DFT results

Within r2SCAN, Cu₃PaSe₄ (#215) is found to have a calculated E_gap of 0.40 eV.

PaAlC2 (P3m1) was studied in HSE06, where its calculated E_gap equals 1.41 eV.

KSc21B24Sb6O2N4 (P-62m) was studied in PBEsol, where its calculated E_gap equals 0.00 eV.

Within r2SCAN, MoCr₂C₂ (#63) is found to have a calculated E_gap of 0.00 eV.